Task: estimate the rev-vdW-DF2 result for SiN adsorbed on Rh(211).
Answer: nearest surface Rh distance from adsorbate N 1.96 Å, nearest surface Rh distance from adsorbate Si 2.32 Å and d_N–Si of the adsorbed species 1.76 Å